r2SCAN run on amorphous multicomponent oxide with In, Ga and Zn cations in a mole ratio of 1:3:2, O atom (bonded to 1 In, 1 Ga and 2 Zn at 1.89 to 2.33 Å), non-defective cell, melt-quench realization 2 (remark: such values missed their lab check; a learned potential made the glass; the sign means little, as η is near 1) finished: NQCC C_Q for ¹⁷O = -3.72 MHz, asymmetry parameter of the nuclear quadrupole interaction = 0.96